At the DFT-r2SCAN level, the NiZnAl$_{4}$(100) surface (space group I422) (d$_{slab}$ = 12.1 Å) shows a density of states within about 0.2 eV of the Fermi level of 0.406 states/eV per atom.
At the PW91 level, InGa$_{5}$P$_{3}$SbAs$_{2}$ (space group Pm) shows a volume of 24.2 Å³ per atom.
At the DFT-PBEsol level, a two-dimensional crystal of gallium telluride shows a lattice constant a of 4.051 Å, a mean distance to the nearest neighbour of 2.551 Å, a height between the outermost atoms of 4.991 Å and a mean distance from Te to its 3 nearest neighbours of 2.665 Å.
According to DFT-PBE, Ti$_{2}$CrN$_{3}$ (space group C2/m) has a density of states within about 0.4 eV of the Fermi level of 0.396 states/eV per atom, a spin polarisation near the Fermi level of -13.84 % and a largest spin moment on one atom of 2.181 μB.
According to PET-OMat-S (machine-learned potential), the MnNiO$_{2}$(110) surface (space group P4/mmm) (d$_{slab}$ = 4.4 Å) (remark: not the ground state) has a surface energy of 0.62 J/m².
At the DFT-PBEsol level, a neutral vacant O site (4-fold site) in Sr$_{2}$ZrRuO$_{6}$ (space group I4/m) (relative to the pure elements, supercell of 30 atoms) (remark: doubtful) shows a formation energy of 4.69 eV.
At the DFT-PBE level, the rock-salt yttrium bismuthide(001) surface (d$_{slab}$ = 12.7 Å) shows a surface energy of 0.47 J/m².
At the DFT-PBEsol level, the 2H-aluminum phosphide(11$\bar{2}$0) surface (d$_{slab}$ = 5.8 Å) shows a surface energy of 0.97 J/m².
At the PET-MAD-S 1.6 (machine-learned potential) level, Cl substituting for Br in a sheet of Y2C2IBr (1 in 4) shows a substitution energy of -0.42 eV.
According to DFT-PBE, the ferroelectric lithium niobate(11$\bar{2}$0) surface (d$_{slab}$ = 7.7 Å) (remark: doubtful: it includes the strain energy of another functional's geometry) has a surface energy of 1.04 J/m².
According to DFT-PBEsol, a neutral vacant N site (site 1 of 6) in GaAl$_{5}$N$_{6}$ (space group P3m1) (relative to the pure elements, supercell of 48 atoms) has a formation energy of 5.57 eV.
According to DFT-PBEsol, Sn$_{2}$P$_{2}$IBr (space group Cm) has an energy of mixing from SnPI and SnPBr in the Cm structure of 4.452 meV/atom.